| Formula | Case | Theory | Remark | Result |
|---|---|---|---|---|
| Si(001)-(2×1), otherwise clean, 1 subsurface Ge atom under the site | reaction BH2* → BH* + H* (decomposition of an adsorbed fragment; the group's H moves to a surface Si atom that is three or more bonds from its site, and its B atom bonds to a surface Si atom that is two bonds from its site) at the two atoms of one dimer (Si-BH2 and Si-H), 2.36 nm² surface cell | r²SCAN+rVV10 | a structure isn't fully relaxed; the surface rearranged as it relaxed | zero-point energy difference between transition state and initial state -0.12 eV |
| ZrO2 (polar orthorhombic Pca2₁) doped with Mg on 3.12% of the cation sublattice and charge-balanced by vacancies on 1.56% of O sites | in-plane cell vectors of the polar phase's (111) plane scaled by +2% biaxial strain, own orientation of lowest energy, one special quasi-random Zr31MgO63 cell | HSE06 on r²SCAN+rVV10 geometries | not checked against measurements | energy relative to the polar orthorhombic Pca2_1 film 0.0 meV per formula unit |